## Sn₃Se₄Te₂ (C2/m, no. 12), pressurized to 1.5 GPa
optB88-vdW results
remark: doubtful
DOS within ~0.2 eV of E_F: 0.298 states/eV per atom

## body-centered cubic Ag
revPBE results
DOS within ~0.2 eV of E_F: 0.287 states/eV per atom
average v_F: 13.71 10⁵ m/s

## W (Im3̄m, no. 229)
TPSS results
DOS within ~0.2 eV of E_F: 0.451 states/eV per atom
average v_F: 7.848 10⁵ m/s

## CoAg3 (Pmm2), +3% uniaxial strain along [100]
WC results
DOS within ~0.2 eV of E_F: 1.022 states/eV per atom
spin polarisation of the electronic states near the Fermi level: -74.31 %
max. atomic spin moment m_s: 1.684 μB